Simulation summary

| Formula | System | Functional | Remark | Lattice constant a [Å] | Lattice constant b [Å] | Lattice constant c [Å] |
|---|---|---|---|---|---|---|
| Ce-doped polar orthorhombic Hf0.5Zr0.5O2 (Pca2₁) with Ce on 12.5% of cation sites | (111) film at -2% biaxial strain, one quasi-random Hf14Zr14Ce4O64 cell | PBEsol | not checked against measurements | 5.224 | 5.060 | 5.099 |